Calculated properties

* PbSeO3 in P2_1/m: r²SCAN shortest Se–O distance 1.69 Å, shortest Pb–O distance 2.49 Å
* La2NCl3 in Ibam: r²SCAN shortest La–N distance 2.36 Å, shortest La–Cl distance 2.91 Å
* β-NbO(PO4) in Pnma: r²SCAN shortest P–O distance 1.52 Å, shortest Nb–O distance 1.89 Å
* Li2(OH)I in Pnma: r²SCAN shortest O–H distance 0.97 Å, shortest Li–O distance 1.93 Å, shortest H–I distance 2.75 Å
* InSeS in P2_1/c: r²SCAN+rVV10 NN Se–Se separation 2.38 Å, shortest In–S distance 2.49 Å
* BaCeI4 in C2/c: r²SCAN+U shortest Ce–I distance 3.37 Å, shortest Ba–I distance 3.52 Å
* FeRuO4 in P2_1/c: r²SCAN+U shortest Ru–O distance 1.92 Å, shortest Fe–O distance 1.97 Å
* Rb2CrO4 in Pnma: r²SCAN shortest Cr–O distance 1.64 Å, shortest Rb–O distance 2.84 Å
* K2Cd2O3 in P21/c: r²SCAN shortest Cd–O distance 2.15 Å, shortest K–O distance 2.68 Å
* MnTiO4 in P2_1/c: r²SCAN+U shortest Mn–O distance 1.88 Å, shortest Ti–O distance 1.93 Å
* AgPS in Pnma: r²SCAN shortest P–S distance 2.07 Å, shortest Ag–P distance 2.41 Å
* PbBAsO5 in P3_1: r²SCAN shortest B–O distance 1.44 Å, shortest As–O distance 1.65 Å, shortest Pb–O distance 2.51 Å
* Ba6SeS5 in C2/m: r²SCAN+rVV10 shortest Ba–S distance 3.16 Å, shortest Ba–Se distance 3.26 Å
* NiMoO4 in Cmcm: r²SCAN+U shortest Mo–O distance 1.73 Å, shortest Ni–O distance 2.03 Å
* LiSbO3 in Pnna: r²SCAN shortest Li–O distance 1.94 Å, shortest Sb–O distance 1.97 Å
* Cs2V3O8 in P4bm: r²SCAN+U shortest V–O distance 1.60 Å, shortest Cs–O distance 2.96 Å
* Y6CrSi2S14 in P1: r²SCAN shortest Si–S distance 2.10 Å, shortest Cr–S distance 2.46 Å, shortest Y–S distance 2.70 Å
* NaCu2NbS4 in Ama2: r²SCAN shortest Nb–S distance 2.27 Å, shortest Cu–S distance 2.30 Å, shortest Na–S distance 2.82 Å
* phe-BeP2N4: r²SCAN shortest P–N distance 1.62 Å, shortest Be–N distance 1.72 Å
* Ga2Al2Sb2O9 in Pbam: r²SCAN shortest Ga–O distance 1.79 Å, shortest Al–O distance 1.86 Å, shortest Sb–O distance 2.00 Å
* AgInCr4S8 in F-43m: r²SCAN shortest Cr–S distance 2.38 Å, shortest Ag–S distance 2.47 Å, shortest In–S distance 2.47 Å
* ZnGa2Se2S2 in C2: r²SCAN shortest Ga–S distance 2.30 Å, shortest Zn–S distance 2.35 Å, shortest Ga–Se distance 2.40 Å
* BaMo2O4(PO4)2 in P2_1/c: r²SCAN shortest P–O distance 1.53 Å, shortest Mo–O distance 1.70 Å, shortest Ba–O distance 2.70 Å
* NH3 in P213: r²SCAN+rVV10 shortest N–H distance 1.02 Å
* MgGa2Te3Se in P1: r²SCAN+rVV10 shortest Ga–Se distance 2.44 Å, shortest Mg–Se distance 2.58 Å, shortest Ga–Te distance 2.62 Å
* ErAgS2 in I4_1md: r²SCAN shortest Er–S distance 2.69 Å, shortest Ag–S distance 2.70 Å
* KNaO in P4/nmm: r²SCAN shortest Na–O distance 2.36 Å, shortest K–O distance 2.65 Å
* YTeF in P4/nmm: r²SCAN+rVV10 shortest Y–F distance 2.48 Å, shortest Y–Te distance 3.10 Å
* RbY2CuS4 in Cmcm: r²SCAN shortest Cu–S distance 2.33 Å, shortest Y–S distance 2.71 Å, shortest Rb–S distance 3.20 Å
* Ni2GaS3 in Cc: r²SCAN shortest Ni–S distance 2.22 Å, shortest Ga–S distance 2.27 Å
* Ruddlesden-Popper SrLa2Al2O7 in I4/mmm: r²SCAN shortest Al–O distance 1.84 Å, shortest La–O distance 2.45 Å, shortest Sr–O distance 2.65 Å
* Cr2VSe4 in C2/m: r²SCAN shortest Cr–Se distance 2.50 Å, shortest V–Se distance 2.61 Å